{"compound": "Fe2Ni9Si (iron nickel silicide)", "space_group": "No. 123", "method": "r2SCAN", "bulk modulus [GPa]": 221}